According to DD-r2SCAN, the (C(i)–P(Si)) defect complex in 4H-SiC (lowest formation energy configuration for each q) (remark: not checked against measurements) has a defect relaxation volume in charge state -1 at E_F = E_VBM of 10.2 Å³, a relaxation volume in charge state -1 with the Fermi level at the conduction band minimum of 9.8 Å³, a biaxial strain coefficient of the formation energy ((001) plane, tensile strain positive) in charge state -1, Fermi energy at the valence-band maximum of -345 meV/%, a rate of change of the formation energy with uniaxial-stress tensile strain along [100], q = -1, Fermi energy at the valence band edge, lowest value over orientations of -238 meV/% and a strain coefficient of the formation energy (tension positive) for uniaxial loading along [100] with free lateral relaxation, most positive over orientations, charge -1, Fermi level at E_V of 62 meV/%.
According to G0W0@ωB97X-D3(BJ)//ωB97X-D3(BJ), gaseous TeO2 (name: tellurium dioxide) (remark: not checked against measurements) has a binding energy of occupied level 8, counted from the highest, with levels of like energy grouped of 30.1 eV.
According to LAK on r2SCAN geometries, an In atom (bonded to 6 O; 3.79 Å from the defect) at an O vacancy (charge 0; the missing O was bonded to 4 In; nearest metals In at 2.0 Å, In at 2.0 Å, In at 2.5 Å, In at 2.6 Å and In at 3.3 Å) in a-In-Zn-O (cation ratio In:Zn = 2:1) (remark: such values missed their lab check, which had only other elements; a learned potential made the glass; it may ionize in a larger cell; includes a lasting rearrangement of the glass) has a C_Q (e²qQ/h) of ¹¹⁵In of 169 MHz.
At the HSE06-D3(BJ)//r2SCAN+rVV10 level, the reaction O-H* + Si2Cl6 → O-SiCl3* + SiHCl3 (first ligand exchange; SiCl3 = trichlorosilyl) on a-SiO2 surface with an areal OH density of 4.1 × 10¹⁴ cm⁻² (simulation cell of area 1.45 nm²) (remark: one patch of a glass that a learned potential made) shows a calculated HOMO–LUMO gap of the thin slab before reaction (including surface states) of 7.32 eV, a top of the slab's occupied states referenced to vacuum before the step of -9.09 eV, a lowest unoccupied orbital energy of the unreacted slab on the vacuum scale of -1.78 eV, a calculated thin-slab band gap including surface states at the transition state of 4.64 eV, a calculated thin-slab band gap including surface states after the reaction and removal of any gaseous product of 7.32 eV and an E_HOMO − E_vac of the slab after the reaction step with any gaseous product removed of -9.26 eV.
At the DFT-HSE06 level, an O vacancy with added Cl near the interface of amorphous HfO2 on amorphous SiO2 (2.7 Å into the amorphous HfO2 from interface 1) (remark: one site in one model; the glass itself may hold the carrier; involves a charge at which the stack's own anions bond to each other; this method missed its lab check) shows a Fermi level above the amorphous HfO2 VBM at which charge states +3 and +1 have equal formation energy of 0.78 eV.
According to HSE06 band edges on the r2SCAN+rVV10 line-up, a metal-ferroelectric-metal stack of (111)-oriented Pca2_1 Hf0.5Zr0.5O2 and Ir(111) electrodes at zero bias (6 cation planes thick, ordered alloy, fcc Ir strained to fit the film, abrupt single-domain model, polarization counted from cubic fluorite, with 1 O removed for each outermost cation at its top interface, polarized toward the top interface) (remark: this method missed its lab check) has a Φ_n (P pointing away from the interface) of 2.41 eV, an electron SBH at the interface on the head side of the polarization vector of 1.75 eV, a hole injection barrier at the electrode from which the polarization points away of 3.30 eV and a φ_Bp at the interface where P points from the film into the electrode of 3.95 eV.
At the RPBE ΔSCF on r2SCAN+rVV10 geometries level, a Si atom (in Br2Si; bonded to 2 Br, and to O and Ir of the surface) of reacted SiBr4 (split into Br2Si (on Ir and O) and 2 × Br (on Ir)) on Ir(111), with a quarter layer of O in fcc hollows (2×2) (coverage 0.98 per nm²) (remark: its lab check passed, but had no case like this; other products may be lower) shows a Si 2p3/2 BE (vs. E_F, one-point calibration to experiment) of 100.56 eV.
At the harmonic transition-state theory on RPBE//rev-vdW-DF2 level, the reaction Rh(CH2CHCHCH2)(Cp)* → Rh(CH2CHCCH2)(Cp)* + H* on Rh(111) precovered with 7.6 CO per nm² (A = 1.57 nm²) (remark: may be too fast, as any rise to the separated fragments isn't counted) shows a log₁₀ of the reaction probability per gas-surface collision at 300 °C, without blocking by the layer of -29.4.
At the harmonic transition-state theory on RPBE//rev-vdW-DF2 level, the reaction Ni(CH2CHCH2)(Cp)* → Ni(Cp)* + CH2CHCH2* on Al/Ni-terminated NiAl(110) precovered with 10.7 H per nm² (A = 0.94 nm²) (remark: DFT didn't follow the whole path; may be too fast, as any rise to the separated fragments isn't counted) shows a log₁₀ of the reaction probability per gas-surface collision at 300 °C, without blocking by the layer of -16.0.
At the PBEsol ΔSCF on r2SCAN+rVV10 geometries level, a surface Ta atom (bonded to 10 Ta, and to 2 F of the adsorbate; level with the adsorbate-free surface's top heavy atom) beside reacted WF6 (split into F4W (on Ta) and 2 × F (on Ta)) on bare Ta(110) (coverage 0.81 per nm²) (remark: its lab check passed, but had no case like this; other products may be lower) shows a Ta 4f7/2 BE (vs. E_F, one-point calibration to experiment) of 22.39 eV and a Ta 4f7/2 chemical shift referenced to the substrate's own Ta 4f7/2 line of 0.82 eV.
At the DFT-r2SCAN level, a suspended 1.26 nm diameter [111]-oriented nanowire of ScAl intermetallic (Pm-3m) (wire stoichiometry Al19Sc19, 38 atoms in the 1D unit cell) (remark: partly reconstructed from the ideal cut; magnetic here, unlike the bulk, perhaps spuriously; functionals differ widely on its moments) shows a density of states at the Fermi level of 0.615 states/(eV atom).
According to harmonic transition-state theory on rev-vdW-DF2, the reaction CO* → C* + O* on Si-terminated NbSi2(10-12) precovered with 11.7 O per nm² (A = 1.53 nm²) (remark: this method missed its lab check on clean surfaces' barriers; the layer has a lower arrangement that the search missed; the surface itself rearranges; may include a further rebuilding of the surface; any barrier to entering the layer is left out) has a log₁₀ of the reaction probability per gas-surface collision at 300 °C, without blocking by the layer of 0.0.